crystal  symmetry  method  c$_{44}$ [GPa]  VRH Poisson's ratio  longitudinal sound velocity v$_l$ (polycrystalline) [km s⁻¹]  v$_t$ (polycrystal) [km s⁻¹]  Debye characteristic temperature from elastic data [K]
hexagonal Au$_3$Ag$_3$Al$_2$  P$\bar{6}$2m, No. 189  PET-OMat-S (machine-learned potential)  35.26  0.371  3.587  1.625  210.8
rhombohedral Pd$_2$Sn$_4$Sb  R$\bar{3}$m, No. 166  SevenNet-0 (machine-learned potential)  12.86  0.397  3.050  1.261  146.1